DFT results

[HSE] Si, Pt(Si)-Al(Si) complex, charge 0, spin 1/2, about C1 symmetry, nucleus: Si with 4 Si at 2.35 to 2.36 Å, 3.78 Å from the atom with the most spin: Voronoi spin population of the atom = 0.025 electrons, spin-up minus spin-down s occupation in the atom's PAW sphere = 0.002 electrons, p-projected spin magnetization within the atom's PAW sphere = 0.010 electrons, d contribution to the site's PAW-sphere spin magnetisation = 0.001 electrons
[HSE] 4H-SiC (P63mc), O on C's site, 4H polytype, charge +1, spin 1/2, on the hexagonal site of C, about Cs symmetry, nucleus: Si with 4 C at 1.88 to 1.89 Å, 3.09 Å from the atom with the most spin, mean of 2 alike: Voronoi spin population of the atom = 0.011 electrons, spin-up minus spin-down s occupation in the atom's PAW sphere = 0.004 electrons, p-projected spin magnetization within the atom's PAW sphere = 0.003 electrons